DFT results

Compound  Space group  System  Theory  Remark  Result  measured
MoAs  No. 194  -  PBE  -  density of states within about 0.2 eV of the Fermi level 0.504 states/eV per atom  -
ordered PtGe₀.₁₂₅Si₀.₈₇₅  No. 6  -  PBE  -  volume 15.6 Å³/atom  -
CsCl-type AlCo  -  -  LDA  -  volume 10.8 Å³/atom  -
BiTlCo2O6  P4mm  -  PBE+U  -  formation energy -1.21 eV/atom  -
rock-salt HfC  -  -  PBEsol  -  bulk modulus 256 GPa  bulk modulus = 242 GPa (B1 NaCl, 298 K)
hexagonal BN  -  under biaxial strain of -1.5% in the (0001) plane  rev-vdW-DF2  -  computed band gap 3.61 eV  unstrained BN (hexagonal, P63/mmc): band gap = 5.96 eV (indirect)
GeBi₂Sb₂Te₇  No. 156  -  rev-vdW-DF2  -  volume 32.5 Å³/atom  -
ordered Hf₀.₅Zr₀.₅O₂  No. 166  under an applied pressure of 3 GPa  PBEsol  -  lowest optical phonon at the zone centre (negative if imaginary) 111.0 cm⁻¹  -
AlGa₅InSb₇  No. 160  under biaxial strain of +1.6% in the (101̄0) plane  PET-MAD-S 1.6 (machine-learned potential)  -  energy relative to the unstrained cell 4.483 meV/atom; mean in-plane stress, positive in tension 1.473 GPa  -
Sn₄Pt  No. 68  -  PBEsol  doubtful: it includes the strain energy of another functional's geometry  formation energy -0.31 eV/atom  -
spinel Ga₂MnO₄  -  -  r²SCAN  -  largest spin moment on one atom 4.445 μB  ordered moment = 3.6 μB (cubic, for Mn, 4.2 K)
YLa₅O₉  No. 146  -  PBE  -  lattice constant a 6.748 Å; lattice constant c 18.41 Å; density 6.363 g/cm³; mean distance to the nearest neighbour 2.379 Å  -